First-principles data

amorphous Al60Hf31Ta9 oxide was studied in r2SCAN+rVV10 (remark: a learned potential made the glass), where its isochoric specific heat capacity from harmonic phonons at 500 K equals 0.507 J/(g K) and its isochoric specific heat capacity from harmonic phonons at 600 K equals 0.529 J/(g K).

Within r2SCAN+rVV10, Si$_{23}$Ge$_{11}$Te$_{66}$ glass (remark: a learned potential made the glass) is found to have an isochoric specific heat capacity from harmonic phonons at 100 K of 0.175 J/(g K), an isochoric specific heat capacity from harmonic phonons at 150 K of 0.205 J/(g K), an isochoric specific heat capacity from harmonic phonons at 200 K of 0.221 J/(g K), an isochoric specific heat capacity from harmonic phonons at 250 K of 0.231 J/(g K), an isochoric specific heat capacity from harmonic phonons at room temperature of 0.237 J/(g K) and an isochoric specific heat capacity from harmonic phonons at 400 K of 0.243 J/(g K).

Within r2SCAN+rVV10, 57.5Al$_2$O$_3$–42.5ZrO$_2$ glass (mol%) (remark: a learned potential made the glass) is found to have an isochoric specific heat capacity from harmonic phonons at 100 K of 0.194 J/(g K), an isochoric specific heat capacity from harmonic phonons at 150 K of 0.335 J/(g K), an isochoric specific heat capacity from harmonic phonons at 200 K of 0.457 J/(g K), an isochoric specific heat capacity from harmonic phonons at 250 K of 0.555 J/(g K), an isochoric specific heat capacity from harmonic phonons at room temperature of 0.630 J/(g K) and an isochoric specific heat capacity from harmonic phonons at 400 K of 0.733 J/(g K).

45SnO$_2$–23ZnO–21GeO$_2$–11SiO$_2$ glass (mol%) was studied in r2SCAN+rVV10 (remark: a learned potential made the glass), where its isochoric specific heat capacity from harmonic phonons at 100 K equals 0.188 J/(g K), its isochoric specific heat capacity from harmonic phonons at 150 K equals 0.276 J/(g K), its isochoric specific heat capacity from harmonic phonons at 200 K equals 0.345 J/(g K), its isochoric specific heat capacity from harmonic phonons at 250 K equals 0.398 J/(g K), its isochoric specific heat capacity from harmonic phonons at room temperature equals 0.438 J/(g K) and its isochoric specific heat capacity from harmonic phonons at 400 K equals 0.493 J/(g K).